{"compound": "Ta4P4TeSe3", "space_group": "C2", "method": "r²SCAN", "average bond length from Se to its 4 closest atoms [Å]": 2.756, "average bond length from Te to its 4 closest atoms [Å]": 2.838}
{"compound": "Y4Se3STe2", "space_group": "C2", "method": "HSE", "average bond length from Se to its 4 closest atoms [Å]": 2.839, "average bond length from S to its 4 closest atoms [Å]": 2.749}
{"compound": "monoclinic Zn2CdSe2S", "space_group": "Cc", "method": "HSE", "average bond length from Se to its 4 closest atoms [Å]": 2.518, "average bond length from S to its 4 closest atoms [Å]": 2.448}
{"compound": "monoclinic Zn2HgCd3Se6", "space_group": "Cm", "method": "HSE", "average bond length from Se to its 4 closest atoms [Å]": 2.600}
{"compound": "monoclinic ordered Mg0.5Cd0.5Se", "space_group": "Pc", "method": "r²SCAN", "average bond length from Se to its 4 closest atoms [Å]": 2.632}
{"compound": "AuCuInGaTe2Se2", "space_group": "P1", "method": "GGA-PBEsol", "average bond length from Se to its 4 closest atoms [Å]": 2.520}
{"compound": "Au3NbSe2STe", "space_group": "Cm", "method": "HSE", "average bond length from Se to its 4 closest atoms [Å]": 2.580, "average bond length from S to its 4 closest atoms [Å]": 2.461}
{"compound": "monoclinic SnCdCu2S2Se2", "space_group": "C2", "method": "r²SCAN", "average bond length from Se to its 4 closest atoms [Å]": 2.530}
{"compound": "monoclinic SnCdAg2Se4", "space_group": "Pm", "method": "r²SCAN", "average bond length from Se to its 4 closest atoms [Å]": 2.644}
{"compound": "triclinic Hg4Mg2Se3S3", "space_group": "P1", "method": "HSE", "average bond length from Se to its 4 closest atoms [Å]": 2.639}
{"compound": "monoclinic ordered AgGaSe0.5S0.5Te", "space_group": "C2", "method": "HSE", "average bond length from Se to its 4 closest atoms [Å]": 2.600, "average bond length from S to its 4 closest atoms [Å]": 2.463}
{"compound": "monoclinic ordered Mg0.5Cd0.5Se0.5S0.5", "space_group": "Pc", "method": "r²SCAN", "average bond length from Se to its 4 closest atoms [Å]": 2.593, "average bond length from S to its 4 closest atoms [Å]": 2.550}
{"compound": "Hg4Zn4Se3S5", "space_group": "P1", "method": "r²SCAN", "average bond length from Se to its 4 closest atoms [Å]": 2.560}
{"compound": "Hg2SeS", "space_group": "Cmmm", "method": "r²SCAN", "average bond length from Se to its 4 closest atoms [Å]": 2.680}
{"compound": "monoclinic ordered AgAlSe1.5S0.5", "space_group": "C2", "method": "r²SCAN", "average bond length from Se to its 4 closest atoms [Å]": 2.533, "average bond length from S to its 4 closest atoms [Å]": 2.405}
{"compound": "monoclinic Zn4Mg2S2TeSe3", "space_group": "C2", "method": "r²SCAN", "average bond length from Se to its 4 closest atoms [Å]": 2.495, "average bond length from Te to its 4 closest atoms [Å]": 2.596}
{"compound": "triclinic ordered CuIn0.5Al0.5SeS", "space_group": "P1", "method": "HSE", "average bond length from Se to its 4 closest atoms [Å]": 2.481}
{"compound": "Cd2Hg4Se3S3", "space_group": "P1", "method": "r²SCAN", "average bond length from Se to its 4 closest atoms [Å]": 2.669}
{"compound": "monoclinic ordered Cd0.2Hg0.8Se0.4S0.2Te0.4", "space_group": "Cm", "method": "r²SCAN", "average bond length from Se to its 4 closest atoms [Å]": 2.689, "average bond length from S to its 4 closest atoms [Å]": 2.601}
{"compound": "orthorhombic ordered Mg0.5Hg0.5Te0.25Se0.75", "space_group": "Fmm2", "method": "HSE", "average bond length from Se to its 4 closest atoms [Å]": 2.639}
{"compound": "monoclinic ordered Mg0.8Zn0.2S0.4Te0.4Se0.2", "space_group": "Cm", "method": "r²SCAN", "average bond length from Se to its 4 closest atoms [Å]": 2.582, "average bond length from Te to its 4 closest atoms [Å]": 2.733}
{"compound": "monoclinic ZnAg2SiS2Se2", "space_group": "C2", "method": "HSE", "average bond length from Se to its 4 closest atoms [Å]": 2.531}
{"compound": "monoclinic InMg2NaSeS3", "space_group": "Cm", "method": "HSE", "average bond length from Se to its 4 closest atoms [Å]": 2.637, "average bond length from S to its 4 closest atoms [Å]": 2.530}
{"compound": "orthorhombic SnZnCu2Se2S2", "space_group": "Fmm2", "system": "superlattice with a 1 + 1 repeat", "method": "r²SCAN", "average bond length from Se to its 4 closest atoms [Å]": 2.467}
{"compound": "monoclinic Cd5MgS4Se2", "space_group": "Cm", "method": "HSE", "average bond length from Se to its 4 closest atoms [Å]": 2.627}
{"compound": "MgZn4Se3Te2", "space_group": "Cm", "method": "HSE", "average bond length from Se to its 4 closest atoms [Å]": 2.514}
{"compound": "monoclinic ordered Mg0.5Zn0.5Se0.75S0.25", "space_group": "C2", "method": "r²SCAN", "average bond length from Se to its 4 closest atoms [Å]": 2.511, "average bond length from S to its 4 closest atoms [Å]": 2.409}
{"compound": "Cd2HgZnTeSe2S", "space_group": "Pm", "method": "HSE", "average bond length from Se to its 4 closest atoms [Å]": 2.639, "average bond length from Te to its 4 closest atoms [Å]": 2.758}
{"compound": "Y4SeS3Cl4", "space_group": "Fmm2", "method": "HSE06+D3", "average bond length from Se to its 4 closest atoms [Å]": 2.815}
{"compound": "triclinic AlAuSeS", "space_group": "P-1", "method": "r²SCAN", "average bond length from Se to its 4 closest atoms [Å]": 2.498}
{"compound": "Cd4SeO3", "space_group": "Cm", "method": "r²SCAN", "average bond length from Se to its 4 closest atoms [Å]": 2.636, "average bond length from O to its 4 closest atoms [Å]": 2.278}
{"compound": "orthorhombic ordered CdSe0.25S0.75", "space_group": "Amm2", "method": "r²SCAN", "average bond length from Se to its 4 closest atoms [Å]": 2.640}